First-principles data

When CaGa2As2 in R-3m (+1% uniaxial strain along [11-20]) is calculated with DFT (PBE), the lowest zone-center optical phonon frequency (negative if imaginary) is 69.49 1/cm.
We ran CHGNet 0.3.0+D3(BJ) (machine-learned potential) on CdTe (cadmium telluride) (+2% isotropic strain within the (111) plane) and found that its lowest zone-center optical phonon frequency (negative if imaginary) is 108.1 1/cm.
We ran DFT (PBE) on Ga3PSb2 in #44 (in the Ga3AsSb2 lattice) and found that its lowest zone-center optical phonon frequency (negative if imaginary) is 57.93 1/cm.
We ran SCAN on a two-dimensional crystal of GeS2 (remark: doubtful: the result may have an error that comes from the set-up or the analysis) and found that its lowest zone-center optical phonon frequency (negative if imaginary) is -70.12 1/cm.